Calculated properties

tetragonal CaV$_{2}$Al$_{4}$ (I4/mmm, No. 139) was studied in r2SCAN, where its magnetic moment equals 0.00 μB/atom.
Within r2SCAN, monoclinic In$_{2}$Ga$_{4}$Bi (P2/m, No. 10) is found to have a states at the Fermi level of 0.40 per eV per atom.
tetragonal Co$_{3}$Pt (I4/mmm, No. 139) was studied in r2SCAN, where its mean interband ε2 from 800 to 2500 nm equals 45.
monoclinic Ca$_{2}$Co$_{2}$CP$_{2}$ (C2/m, No. 12) was studied in HSE06, where its calculated band gap equals 0.00 eV.
Within r²SCAN+rVV10, NiSBr (Pmmn) is found to have a quadrupole coupling size (S) of 5.16 MHz, a highest NQR line (S) of 2.90 MHz, a field gradient Vzz (Br) of -33.4 ×10²¹ V/m², a field gradient's asymmetry (Br) of 0.30, a quadrupole coupling size (Br) of 249 MHz and a highest NQR line (Br) of 127 MHz.
Within r2SCAN, Zr2Ni7 (C2/m) (remark: metallic, and in good metals electrons carry most of the heat) is found to have an electronic thermal conductivity by Wiedemann Franz at 300 K of 30 W/(m K), a bulk over shear modulus of 2.45, a longitudinal sound speed of 5.93 km/s, a transverse sound speed of 3.05 km/s, a mean sound speed of 3.42 km/s, a Debye temperature of 437 K and a minimum lattice thermal conductivity of 1.2 W/(m K).
rhombohedral Ca$_{2}$IrSi (R3m, No. 160) was studied in r²SCAN+rVV10, where its colour CIELAB (L*) equals 76, its colour CIELAB (a*) equals -13, its colour CIELAB (b*) equals 5 and its colour CIELAB (C*) equals 14.
Within r2SCAN, NaBa3AuO6 (R-3c) is found to have a mean Bader basin volume (Na) of 8.4 Å³, a mean Bader basin volume (Ba) of 23.5 Å³, a mean Bader basin volume (Au) of 12.0 Å³ and a mean Bader basin volume (O) of 14.6 Å³.
Within r2SCAN, tetragonal CuAgAl (I4mm, No. 107) is found to have a unscreened plasma energy of free electrons of 7.47 eV, a least unscreened plasma energy over polarisations of 5.88 eV, a plasmonic quality −ε1/ε2 at 633 nm of 0.81, a sunlight absorbed by an opaque piece of 29 %, a daylight through a 10 nm film of 30 % and a mean interband ε2 from 800 to 2500 nm of 26.
Within r²SCAN with spin–orbit coupling, orthorhombic TlIn$_{3}$F$_{10}$ (Pmma, No. 51) is found to have a valence spin splitting of 0.00 meV, a valence spin splitting coefficient α of 0.00 eV Å, a conduction spin splitting of 0.00 meV and a conduction spin splitting coefficient α of 0.00 eV Å.
Within r²SCAN+rVV10, triclinic C$_{14}$H$_{10}$BrF$_{3}$O$_{4}$ (P$\bar{1}$, No. 2) is found to have a distance to the next valence band of 0.08 eV.
hexagonal MgMnAl$_{9}$ (P6$_{3}$/mmc, No. 194) was studied in r2SCAN, where its mean spins with what they induce (Mn) equals 1.92 μB.